DFT results

titanium-doped ZrO<sub>2</sub> in the polar Pca2_1 phase, Ti on 6.25% of cation sites ((001) film, +1% epitaxial strain, one Zr<sub>30</sub>Ti<sub>2</sub>O<sub>64</sub> SQS supercell) was studied in PBEsol (remark: not checked against measurements), where its average low-frequency dielectric constant at constant strain equals 30.0, its static dielectric constant perpendicular to the film plane at constant strain equals 31.9, its average ion-clamped dielectric constant ε<sub>∞</sub> equals 5.62, its static dielectric constant along the long a axis at fixed strain equals 24.6, its b-axis static k value at fixed strain equals 33.5 and its static k value along the polar c axis at fixed strain equals 31.9.

an extra Na atom in organosilicate glass (SiCOH) with two methyl groups to three Si (charge +1, mean over cells) was studied in r²SCAN (remark: not checked against measurements; the glass is a bond-switching model), where its ΔE‡ for 10 Å migration from the lowest-energy site equals 0.80 eV.

W(110) with adsorbed BHBr was studied in optB88-vdW//rev-vdW-DF2 (remark: the same calculation in rev-vdW-DF2 missed its lab check), where its formation energy taking BH<sub>3</sub>(g), HBr(g) and H<sub>2</sub>(g) as reference states equals -3.08 eV.

the gas-phase reaction SiMe3(OMe) + H2O → SiMe2(OH)(OMe) + CH4 was studied in r²SCAN-D4//PBE0-D3(BJ), where its enthalpy of reaction at 298 K equals -116.7 kJ mol⁻¹.

Zr on Si's site in 4H-SiC (P63mc) (in its lowest form at each charge) was studied in DD-r²SCAN (remark: not checked against measurements), where its P<sub>min</sub> (q = 0), lowest principal value of the elastic dipole tensor P<sub>ij</sub> (P > 0 for expansion) equals 11.5 eV, its median of the three elastic dipole tensor eigenvalues for the defect with charge 0 (positive when the crystal tends to expand) equals 17.8 eV and its maximum eigenvalue of the elastic dipole tensor P<sub>ij</sub> for q = 0 (positive = expansive) equals 17.8 eV.

Within G0W0 from r²SCAN + r²SCAN relaxation energies, carbon in an interstitial position (C<sub>i</sub>) in Al<sub>3</sub>YN<sub>4</sub> (Cm) (ordered alloy) (remark: a lower state may be missing; the host's gap may be too narrow; not converged with the cell's size; not checked against measurements) is found to have an E(2+/+) - E<sub>VBM</sub> of 1.98 eV and an E(−/2−) - E<sub>VBM</sub> of 3.15 eV.

Within r²SCAN, wz-Al<sub>0.75</sub>Sc<sub>0.25</sub>N with a cation-site Y concentration of 12.5% (zero external stress, random alloy modelled by one Al<sub>30</sub>Sc<sub>12</sub>Y<sub>6</sub>N<sub>48</sub> SQS) (remark: the same calculation in r2SCAN+rVV10 missed its lab check) is found to have an ε<sub>∞</sub>,⊥ of 5.10 and an optical dielectric constant along the c-axis of 5.32.

a rearranged form of amorphous Al2O3 with OH, after adsorbing 7.2 HCl per nm² (1.11 nm² cell) was studied in r²SCAN+rVV10 (remark: a rebuilt layer, which a real surface needn't reach; from a provisional projection; one patch of a glass that a learned potential made), where its mean pre-modification ICOHP of the unbroken back bonds to O for a lifted surface Al atom that binds 3 added Cl equals -5.55 eV and its ⟨ICOHP⟩ of intact Al–O back bonds after modification (lifted surface Al carrying 3 added Cl) equals -5.38 eV.

a single gas-phase pair of neutral Mn and Kr atoms (lowest electronic state found, relative to the separated-atom limit) was studied in scalar-relativistic MP2 (remark: not checked against measurements), where its potential energy of interaction with the atoms 0.35 Å apart equals 4191.2 eV, its potential energy of interaction with the atoms 0.4 Å apart equals 2855.6 eV, its potential energy of interaction with the atoms 0.45 Å apart equals 2018.3 eV, its potential energy of interaction with the atoms 0.5 Å apart equals 1477.7 eV, its potential energy of interaction with the atoms 0.6 Å apart equals 844.1 eV and its potential energy of interaction with the atoms 0.7 Å apart equals 502.9 eV.

Within HSE06, an iron substitutional on hafnium (Fe<sub>Hf</sub>) in baddeleyite-type hafnium oxide (spin state with total moment 5 μB for defect charge -1 and 4 μB for defect charge -2) (remark: the host also self-traps holes; such energies were too low in their lab check) is found to have a photon energy of vertical emission on hole capture at charge -2, if radiative of 2.62 eV and a vertical valence-band-to-defect transition energy, initial charge -1 of 4.50 eV.

Within RPBE//rev-vdW-DF2, PF3 adsorbed on Al/Co-terminated CoAl(110) (remark: the same calculation in rev-vdW-DF2 missed its lab check on binding energies) is found to have a ΔG<sub>ads</sub> (harmonic approximation, 200 °C, 10 Pa) of -0.06 eV, a ΔG<sub>ads</sub> (harmonic approximation, 300 °C, 10 Pa) of 0.19 eV and a ΔG<sub>ads</sub> (harmonic approximation, 400 °C, 10 Pa) of 0.44 eV.

the Ruddlesden–Popper (RP) compound Ba<sub>3</sub>Zr<sub>2</sub>O<sub>7</sub> ((001) film at -2% biaxial strain, space group Ccce, the ideal Ruddlesden-Popper cell's axes a ≤ b) was studied in PBEsol (remark: the same calculation in PBEsol on the r2SCAN+rVV10 structure missed its lab check), where its ion-clamped dielectric constant in the a direction equals 4.69, its high-frequency dielectric constant along b equals 4.69 and its c-axis electronic dielectric constant equals 4.73.

Within RPBE//rev-vdW-DF2, the reaction SiHF3* → SiF3* + H* on Ni-terminated δ-Ni2Si(100) (axes b < a < c) (remark: it probably has a faster way to split) is found to have a forward barrier E<sub>a</sub>,fwd, referenced to the adsorbed reactant of 0.00 eV and an E<sub>a</sub>,app (from the gas-phase reactant) of -0.42 eV.

Within ωB97M-V//ωB97X-D3(BJ), the gas-phase dissociation InO⁺ (in loosely held pieces) → In⁺ + O (remark: not checked against measurements) is found to have a dissociation energy (T = 0 K) of 0.21 eV.

Within r²SCAN, an O atom (bonded to 2 In and 2 Zn; 2.95 Å from the defect) at an O vacancy holding one H (charge +1; as H on metal; the missing O was bonded to 4 In; nearest metals In at 2.0 Å, In at 2.3 Å, In at 2.6 Å, In at 2.6 Å and In at 3.5 Å) in amorphous 4:1:1 indium-gallium-zinc oxide (remark: not checked against measurements; a learned potential made the glass; without the cell's charged background, about 0.2 eV higher per unit of positive charge; with the core hole its sign may differ) is found to have an initial-state O 1s core-level binding energy shift relative to the O average in the defect-free film of 0.19 eV and an O 1s binding energy shift without final-state effects, relative to the same atom in the absence of the defect of 0.14 eV.

The 96 O atoms in amorphous InGaZnO4 (cooled at 3 K/ps) (defect-free, quenched sample 1) was studied in r²SCAN (remark: not checked against measurements; a learned potential made the glass), where its initial-state O 1s BE shift vs. the overall O mean, averaged over the 5 atoms with 2 Ga and 1 Zn nearest neighbors equals 0.14 eV, its mean initial-state ΔE<sub>B</sub>(O 1s) for the 4 sites with O–Ga coordination number 3 (zero at the mean of all O sites) equals 0.09 eV, its initial-state O 1s BE shift vs. the overall O mean, averaged over the 3 atoms with 1 Ga and 2 Zn nearest neighbors equals -0.33 eV, its initial-state O 1s BE shift vs. the overall O mean, averaged over the 3 atoms with 1 Ga and 3 Zn nearest neighbors equals 0.18 eV, its initial-state O 1s BE shift vs. the overall O mean, averaged over the 8 atoms with 2 In and 1 Ga nearest neighbors equals -0.24 eV and its initial-state O 1s BE shift vs. the overall O mean, averaged over the 4 atoms with 2 In and 2 Ga nearest neighbors equals 0.32 eV.

Within r²SCAN, the Al vacancy on Al/Cu-terminated D513 Cu2Al3(11-20) (unreconstructed surface) (remark: not checked against measurements; this ideal face wouldn't be stable in equilibrium) is found to have an effective attempt frequency ν* (Vineyard) for migration across [001] of 180 THz and a magnitude of the imaginary mode frequency at the saddle point for the hop across [001] of 3.1 THz.

F occupying the oxygen site in amorphous 5:1:6 In-Ga-Zn oxide (E<sub>F</sub> at the CBM, chemical potentials referenced to ½F<sub>2</sub> and ½O<sub>2</sub>) was studied in HSE06 (remark: a learned potential made the glass; not checked against measurements; some sites trap no further electrons; some of its traps are shallow in r2SCAN, and may ionise in a larger cell), where its σ of the defect formation energy E^f over all sampled sites for q = -1 equals 0.59 eV.

an isolated pair of neutral He and Cu atoms (lowest electronic state found, relative to the separate atoms) was studied in scalar-relativistic ωB97M-V (remark: not checked against measurements), where its potential energy of interaction with the atoms 0.6 Å apart equals 70.55 eV, its potential energy of interaction with the atoms 0.7 Å apart equals 41.76 eV, its potential energy of interaction with the atoms 0.8 Å apart equals 24.82 eV, its potential energy of interaction with the atoms 0.9 Å apart equals 14.74 eV, its potential energy of interaction with the atoms 1 Å apart equals 8.773 eV and its potential energy of interaction with the atoms 1.1 Å apart equals 5.280 eV.

a single gas-phase pair of neutral C and Ge atoms (lowest electronic state found, relative to the separated-atom limit) was studied in scalar-relativistic MP2 (remark: not checked against measurements), where its potential energy of interaction with the atoms 0.125 Å apart equals 9194.4 eV, its potential energy of interaction with the atoms 0.15 Å apart equals 6629.6 eV, its potential energy of interaction with the atoms 0.2 Å apart equals 3759.8 eV, its potential energy of interaction with the atoms 0.25 Å apart equals 2345.5 eV, its potential energy of interaction with the atoms 0.3 Å apart equals 1580.0 eV and its potential energy of interaction with the atoms 0.35 Å apart equals 1115.4 eV.

Within ωB97M-V/SMD//B3LYP-D4 with 12 explicit outer waters plus a DLPNO-CCSD(T) correction found without them, the aqueous equilibrium [Cu(CH2N5)(H2O)] ⇌ [Cu(CH2N5)(OH)]⁻ + H⁺ (ligand, in any protonation state: 5-aminotetrazolate) (remark: the same calculation in ωB97M-V/SMD missed its lab check; the method's mean absolute error on like measurements is 1.9 log units) is found to have a −log K<sub>a</sub> at 25 °C of 7.2.

Within ωB97M-V//ωB97X-D3(BJ), the gas-phase reaction ZrCl<sub>3</sub>(NCO)⁻ → ZrCl<sub>2</sub>(NCO) + Cl⁻ (remark: not checked against measurements) is found to have a dissociation energy (T = 0 K) of 3.03 eV.

wurtzite Zn0.67Mg0.33O with Sc on 4.17% of the cation sites and compensating vacancies on 2.08% of the cation sites (stress-free, one quasi-random Zn29Mg16Sc2O48 cell, single domain) was studied in r²SCAN+rVV10 (remark: functionals disagree widely), where its clamped-ion e33 equals -0.43 C/m2 and its internal-strain contribution to the piezoelectric constant e33 equals 2.32 C/m2.

Within harmonic transition-state theory on RPBE//rev-vdW-DF2, the dissociation step *CH<sub>3</sub>C(CH)CH<sub>2</sub> → *CH<sub>3</sub>CCH + *CH<sub>2</sub> on the (111) facet of Cu is found to have a log10 of the forward rate constant in s⁻¹ at 200 °C of -3.1, a log10 of the forward rate constant in s⁻¹ at 300 °C of -0.3, a log10 of the forward rate constant in s⁻¹ at 400 °C of 1.7 and a base-10 logarithm of the per-site reverse rate constant in s⁻¹ at 300 °C and unit coverages of 7.4.